First-principles data

transition-state theory on r2SCAN+rVV10 gives the reaction FC6H4NH2 → C6H5FN* + H* (by N-H scission, opening one of the surface's Si-O bonds) on methylated amorphous SiO2 (a model of SiOCH), with 2.8 Si-CH3 and 1.4 OH per nm² (1.45 nm² cell, gas at 10 Pa) (remark: this method missed its lab check on sticking probabilities; one patch of a glass that a learned potential made; the slab may have a lower form) a kB T² d ln k/dT for the reaction from the adsorbed state at 250 °C of 1.39 eV, a log₁₀ of the Arrhenius prefactor for the surface reaction starting from the adsorbed state, in s⁻¹, at 250 °C of 12.2, a log k (base 10, k in s⁻¹) for the surface reaction from the adsorbed state at 250 °C of -1.2, a log10 of the rate constant of the reverse reaction in s⁻¹ at 250 °C of 2.6 and a log10 of the site-normalised forward rate (s⁻¹) at 250 °C, reverse step neglected of -6.6.